Calculated properties

## TaC in Fm-3m, nitrogen atoms randomly occupying carbon lattice sites, concentration 24% on the carbon sublattice, 12.0 per 100 sites overall
LDA on PBEsol geometries results
density of states at the Fermi level: 0.34 states/(eV atom)

## Cu in Fm-3m, randomly placed interstitial H atoms, 5.8 per 100 lattice sites
PBEsol results
density of states at the Fermi level: 0.29 states/(eV atom)

## NbAs in I41md, free-standing 0.45 nm thick (112) film, 4 atomic layers, unlike faces with the top one Nb-terminated
RPBE on rescaled r2SCAN geometries results
density of states at the Fermi level (broadened, with the Fermi level inside its gap): 0.0654 states/(eV atom)

## Ta<sub>30</sub>Al<sub>45</sub>N<sub>25</sub> in amorphous form, amorphized by a melt-quench cycle
r2SCAN on PBEsol geometries results
remark: a learned potential made the glass
density of states at the Fermi level: 0.33 states/(eV atom)

## NiAl in Pm-3m, nickel atoms randomly occupying aluminum lattice sites, concentration 24% on the aluminum sublattice, 11.8 per 100 sites overall
LDA on PBEsol geometries results
remark: a cell changed shape, which a film might not allow
density of states at the Fermi level: 0.60 states/(eV atom)

## Co in Fm-3m, unsupported Ø 0.61 nm nanowire with [110] axial orientation, made, 7 atoms per period
RPBE on rescaled PBEsol geometries results
remark: a lower magnetic state may have been missed
density of states at the Fermi level: 1.97 states/(eV atom)

## MoSi2 in I4/mmm, free-standing 0.59 nm thick (101) film, 6 atomic layers, both faces Si-terminated and cut 0.99 Å above the next Mo layer, with 7.4 F atoms/nm² adsorbed in an ordered layer on the top face
RPBE on rescaled r2SCAN geometries results
density of states at the Fermi level (per atom of the conductor): 0.341 states/(eV atom)

## TiN in Fm-3m, chlorine atoms randomly occupying nitrogen lattice sites, concentration 6% on the nitrogen sublattice, 2.9 per 100 sites overall
LDA on PBEsol geometries results
density of states at the Fermi level: 0.43 states/(eV atom)

## Rh in Fm-3m, freestanding 1.1 nm (111) film, 5-atomic-layer slab, ordered Cl adsorption on the top side at a coverage of 8 × 10¹⁴ atoms/cm²
PBEsol on rescaled r2SCAN geometries results
density of states at the Fermi level (per atom of the conductor): 1.49 states/(eV atom)

## Ru in P63/mmc, free-standing 0.47 nm diameter [10-10] nanowire, 6 atoms per repeat
PBEsol on rescaled r2SCAN geometries results
density of states at the Fermi level: 1.51 states/(eV atom)

## Ta in Im-3m, freestanding 0.67 nm (111) film, 7-layer slab
RPBE on rescaled r2SCAN geometries results
remark: functionals differ widely on its moments
density of states at the Fermi level: 1.24 states/(eV atom)

## Ni<sub>2</sub>Si in Pnma, nickel atoms randomly occupying silicon lattice sites, concentration 19% on the silicon sublattice, 6.2 per 100 sites overall
LDA on PBEsol geometries results
density of states at the Fermi level: 0.61 states/(eV atom)

## Al<sub>3</sub>Sc in Pm-3m, Al lattice sites left vacant at random, concentration 8% on the aluminum sublattice, 5.8 per 100 sites overall
PBEsol results
density of states at the Fermi level: 0.38 states/(eV atom)

## MoP in P-6m2, freestanding 1.75 nm (0001) film, 11 atomic layers, Mo-terminated on both sides, ordered N adlayer of 5.5 atoms/nm² on the top surface
r2SCAN results
density of states at the Fermi level (per atom of the conductor): 0.503 states/(eV atom)

## Ti in P6<sub>3</sub>/mmc, H atoms randomly occupying interstitial sites, 12.0 for every 100 atomic sites of the perfect crystal
r2SCAN on PBEsol geometries results
density of states at the Fermi level: 0.99 states/(eV atom)

## Ru<sub>2</sub>Al<sub>3</sub> in amorphous form, amorphized by a melt-quench cycle
r2SCAN on PBEsol geometries results
remark: a learned potential made the glass
density of states at the Fermi level: 0.40 states/(eV atom)
energy above the I4/mmm crystal: 0.303 eV/atom

## TiSi in Pnma, freestanding 0.91 nm (010) film, 5-layer slab
PBEsol on rescaled r2SCAN geometries results
density of states at the Fermi level: 0.335 states/(eV atom)

## Ni<sub>2</sub>Al<sub>3</sub> in P-3m1, Ni lattice sites left vacant at random, concentration 15% on the nickel sublattice, 6.0 per 100 sites overall
r2SCAN on PBEsol geometries results
density of states at the Fermi level: 0.28 states/(eV atom)

## Nb in Im-3m, free-standing 0.48 nm thick (111) film, 5 atomic layers
PBEsol on rescaled r2SCAN geometries results
density of states at the Fermi level: 0.970 states/(eV atom)

## Mo2N in I41/amd, randomly placed Si atoms on Mo sites, 3.1 per 100 lattice sites, or 5% of the Mo sites
r2SCAN on PBEsol geometries results
remark: the perfect host distorts too; even the perfect host changes shape in PBEsol, so it may not keep this structure
density of states at the Fermi level: 0.53 states/(eV atom)

## IrAl in Pm-3m, freestanding 0.64 nm (110) film, 3-atomic-layer slab, ordered N adsorption on the top side at a coverage of 7.9 × 10¹⁴ atoms/cm²
PBEsol + non-self-consistent spin-orbit coupling on rescaled r2SCAN geometries results
density of states at the Fermi level (per atom of the conductor): 0.746 states/(eV atom)

## Ir in Fm-3m, free-standing 0.43 nm diameter [100] nanowire, 4 atoms per repeat
RPBE on rescaled r2SCAN geometries results
density of states at the Fermi level: 1.45 states/(eV atom)

## amorphous Ta2Si, melt-quenched
LDA on PBEsol geometries results
remark: a learned potential made the glass
density of states at the Fermi level: 0.56 states/(eV atom)
energy above the I4/mcm crystal: 0.318 eV/atom

## TiAl in P4/mmm, Al lattice sites left vacant at random, concentration 12% on the aluminum sublattice, 5.9 per 100 sites overall
r2SCAN on PBEsol geometries results
density of states at the Fermi level: 0.86 states/(eV atom)

## NiSi in Pnma, randomly placed P atoms on Si sites, 12.0 per 100 lattice sites, or 24% of the Si sites
r2SCAN on PBEsol geometries results
density of states at the Fermi level: 0.34 states/(eV atom)

## TaSi<sub>2</sub> in P6<sub>2</sub>22, Si lattice sites left vacant at random, concentration 9% on the silicon sublattice, 5.8 per 100 sites overall
LDA on PBEsol geometries results
density of states at the Fermi level: 0.34 states/(eV atom)

## TiSi2 in Fddd, randomly placed interstitial H atoms, 2.9 per 100 lattice sites
r2SCAN on PBEsol geometries results
density of states at the Fermi level: 0.32 states/(eV atom)

## CoSi in P213, randomly placed Co atoms on Si sites, 6.2 per 100 lattice sites, or 12% of the Si sites, begun with parallel moments
r2SCAN on PBEsol geometries results
remark: this functional tends to overestimate metals' moments
density of states at the Fermi level: 0.44 states/(eV atom)

## NiSi<sub>2</sub> in Fm-3m, carbon atoms randomly occupying silicon lattice sites, concentration 18% on the silicon sublattice, 12.1 per 100 sites overall
PBEsol results
remark: the lattice partly rebuilt itself on relaxing; a cell changed shape, which a film might not allow; not fully relaxed
density of states at the Fermi level: 0.29 states/(eV atom)

## Au in Fm-3m, unsupported Ø 0.56 nm nanowire with [111] axial orientation, made, 10 atoms per period
RPBE on rescaled r2SCAN geometries results
remark: partly reconstructed from the ideal cut
density of states at the Fermi level: 0.275 states/(eV atom)

## RhAl in Pm-3m, ruthenium atoms randomly occupying rhodium lattice sites, concentration 12% on the rhodium sublattice, 6.1 per 100 sites overall
LDA on PBEsol geometries results
density of states at the Fermi level: 0.14 states/(eV atom)

## RhSi in Pnma, silicon atoms randomly occupying rhodium lattice sites, concentration 6% on the rhodium sublattice, 3.0 per 100 sites overall
LDA on PBEsol geometries results
remark: a cell changed shape, which a film might not allow
density of states at the Fermi level: 0.25 states/(eV atom)